Calculated properties

crystal	space group	functional	temperature coefficient of the bandgap dE_g/dT around 300 K, excluding thermal expansion [meV/K]	electronic part of the relative permittivity from the PBEsol functional	static dielectric constant (PBEsol)	average polar phonon energy (PBEsol) [meV]
tetragonal TaRhO₄	I4₁md	DFT (PBEsol)	-0.484	9.30	26.0	47